At the PET-MAD-S 1.6 (machine-learned potential) level, BiCdMgLi2Sb (space group Pmm2) (sheared by +1.8% between the [001] and [100] axes) (remark: without LO-TO splitting) shows a top zone-centre optical mode of 312 cm^-1. According to PET-OMat-S (machine-learned potential), SnCuZr (space group P6_3mc) (remark: without LO-TO splitting) has a top zone-centre optical mode of 208 cm^-1.